Computed values

Compound; System; Functional; Remark; Result
an extra Pt atom in amorphous Al2O3; charge 0, mean over cells; r2SCAN+rVV10 on r2SCAN geometries; "not checked against measurements; a learned potential made the glass"; barrier for 10 Å migration out of its deepest site 3.29 eV
thermally driven ALD of CoSi2 on (111)-oriented, Si-terminated CoSi2 with Co(MeNC(Me)NMe)2 pulsed first, SiH4 second and H2 third; doses: 10 Pa for 2 s then 100 Pa for 10 s then 100 Pa for 10 s, with 5 s purges, Me-amd: N,N'-dimethylacetamidinate; a mean-field microkinetic model on r2SCAN+rVV10//rev-vdW-DF2 (worse than guessing on published processes); "this model missed its lab check; growth from the precursor alone may be false; the precursor already loosens a ligand as it lands; the model has no sink for the precursor's carbon, so any that stays limits growth; the precursor may be bound too weakly, as this method favours another spin; self-limited growth, off the film's composition"; "net Co growth per cycle at 100 °C 0.52 atoms/nm²; net Si growth per cycle at 100 °C 0.52 atoms/nm²"
the gas-phase protolysis TiCl4 + PH3 → Ti(PH2)Cl3 + HCl; -; transition-state theory with Eckart tunneling on ωB97M-V//ωB97X-D3(BJ); this method missed its lab check on rates; "log10 k_HPL at 100 °C (k in cm³/molecule/s) -34.8; log10 k_HPL at 200 °C (k in cm³/molecule/s) -30.1; log10 k_HPL at 300 °C (k in cm³/molecule/s) -27.0; log10 k_HPL at 400 °C (k in cm³/molecule/s) -24.7"
gaseous Mg(EtCp)(OH); name: (ethylcyclopentadienyl)(hydroxo)magnesium; binary-encounter-Bethe (BEB) theory on G0W0 levels//ωB97X-D3(BJ); not checked against measurements; "total electron-impact ionization cross section Q_ion(10 eV) 0.482 Å²; total electron-impact ionization cross section Q_ion(12 eV) 1.49 Å²; total electron-impact ionization cross section Q_ion(15 eV) 3.86 Å²; total electron-impact ionization cross section Q_ion(20 eV) 8.71 Å²; total electron-impact ionization cross section Q_ion(30 eV) 15.7 Å²; total electron-impact ionization cross section Q_ion(50 eV) 21.2 Å²"
clean anatase TiO2(101); "Cl atom (in ClF2; bonded to 2 F, and to O of the surface) of reacted ClF3 (split into ClF2 (on O) and F (on Ti)), adsorbed at an areal density of 0.86/nm²"; r2SCAN ΔSCF on r2SCAN+rVV10 geometries; "its lab check passed, but had no case like this; other products may be lower; less sure, as electrons probably drifted into a level that the hole pulls down"; Cl 2p3/2 core ionization energy (relative to the vacuum level of the surface with no adsorbate, calibrated using one experimental peak) 209.66 eV
MoF5 adsorbed on silicon-terminated Mo3Si(110) after deposition of 8.9 at./nm² of silicon; in-plane cell area 1.35 nm²; rev-vdW-DF2; -; "shortest Mo–Si bond length between adsorbate and surface 2.55 Å; shortest F–Si bond length between adsorbate and surface 1.71 Å; longest Mo-F bond length in the adsorbate 2.34 Å"
wurtzite-structure GaN with 4.17% of its cation sites occupied by Cr; σ = 0, Ga46Cr2N48 SQS (one configuration), homogeneous P reversal, wurtzite → h-BN-like → inverted wurtzite; DFT-LDA; not checked against measurements; "polarization switching barrier 445.3 meV per formula unit; relative energy of the reversed state (initial state = 0, dopants not redistributed) 0.0 meV per formula unit"
MgO (magnesium oxide); titanium–gallium complex (Ti_Mg–Ga_Mg), charge 0, spin 1/2, about C2v symmetry, nucleus: O with 5 Mg at 2.10 to 2.14 Å and 1 Ti at 2.11 Å, 2.11 Å from the atom with the most spin, mean of 2 alike; HSE06 hybrid DFT; this charge is never the stable one; "smallest-magnitude principal value of the ¹⁷O hyperfine tensor 3.53 MHz; ¹⁷O A-tensor eigenvalue of intermediate magnitude 3.83 MHz; oxygen-17 hyperfine interaction tensor eigenvalue farthest from zero -9.34 MHz; core spin-polarisation contribution to A_iso(¹⁷O) 2.08 MHz"